Simulation summary

4H-SiC, Be-F pair (BeSi–FC), 4H polytype, charge 0, spin 1/2, on the hexagonal site of Si and the quasi-cubic site of C, about C1 symmetry, nucleus: Si with 3 C at 1.85 to 1.86 Å, with the most spin | r2SCAN on HSE06 geometries (remark: this charge is never the stable one) | ∫(ρ↑ − ρ↓) dV over the atom's Voronoi cell 0.448 electrons